Computed values

Compound	Method	Remark	Result
elementary step CH₂CCH* + O* → CH₂CC* + OH* on Ir(211)	harmonic transition-state theory on r2SCAN+rVV10//rev-vdW-DF2	the same calculation in rev-vdW-DF2 missed its lab check on barriers	log10 of the forward rate constant in site⁻¹ s⁻¹ at 200 °C and unit coverages -6.0; log10 of the forward rate constant in site⁻¹ s⁻¹ at 300 °C and unit coverages -2.7; log10 of the forward rate constant in site⁻¹ s⁻¹ at 400 °C and unit coverages -0.3; log10(k_rev/s⁻¹) at 300 °C, per site at unit coverages -4.4
ligand redistribution TaI₅(g) + Al(CH₃)₃(g) → Ta(CH₃)I₄(g) + Al(CH₃)₂I(g)	r2SCAN-D4//ωB97X-D3(BJ)	not checked against measurements	H(products) − H(reactants) at 298 K -33.8 kJ/mol